Within r²SCAN+rVV10, (NH4)2PO2NH2S (P-1) is found to have a closest N–H contact distance of 1.02 Å, a closest P–O contact distance of 1.53 Å and a closest P–S contact distance of 2.03 Å. KAgPS₃ (C2/m) was studied in r²SCAN+rVV10, where its closest P–S contact distance equals 1.99 Å, its closest Ag–S contact distance equals 2.37 Å and its closest K–S contact distance equals 3.29 Å. Fr₃Mn₂O₈ (R-3m) was studied in r²SCAN+U, where its closest Mn–O contact distance equals 1.61 Å and its closest Fr–O contact distance equals 3.15 Å. Sr₄IrBi (C2/c) was studied in r²SCAN, where its closest Sr–Ir contact distance equals 3.07 Å and its closest Sr–Bi contact distance equals 3.47 Å. CdTeF₆ (R-3) was studied in r²SCAN, where its closest Te–F contact distance equals 2.08 Å and its closest Cd–F contact distance equals 2.23 Å. TlInO₃ (R-3) was studied in r²SCAN, where its closest In–O contact distance equals 2.14 Å and its closest Tl–O contact distance equals 2.20 Å. Within r²SCAN, CaYPdPt (Amm2) is found to have a closest Pd–Pt contact distance of 2.80 Å, a closest Ca–Pt contact distance of 2.96 Å and a closest Y–Pt contact distance of 2.96 Å. K2Fe(SO4)2·2H2O (P-1) was studied in r²SCAN+U, where its closest H–O contact distance equals 0.97 Å, its closest S–O contact distance equals 1.47 Å, its closest Fe–O contact distance equals 2.10 Å and its closest K–O contact distance equals 2.75 Å.